{"compound": "initially bare amorphous HfO2, after adsorbing 7.5 HF per nm²", "system": "1.20 nm² cell", "method": "rev-vdW-DF2//r2SCAN+rVV10", "remark": "a rebuilt layer, which a real surface needn't reach; one patch of a glass that a learned potential made", "shift of the vacuum level from the unmodified surface (against the potential deep in the slab) [eV]": 0.33}
{"compound": "a rearranged form of bare β-Si3N4(0001), after replacing 2.7 N per nm² by 3 Cl each", "system": "1.50 nm² cell", "method": "r2SCAN+rVV10", "remark": "a rebuilt layer, which a real surface needn't reach", "shift of the vacuum level from the unmodified surface (against the potential deep in the slab) [eV]": 0.12}
{"compound": "Si(111):Cl with one Cl on every top-layer Si atom, plus 1.7 adsorbed Cl per nm²", "system": "simulation cell with a 1.15 nm² cross-section parallel to the surface", "method": "RPBE//r2SCAN+rVV10", "remark": "a rebuilt layer, which a real surface needn't reach; r2SCAN+rVV10 missed its lab check on level shifts", "shift of the vacuum level from the unmodified surface (against the potential deep in the slab) [eV]": 0.16}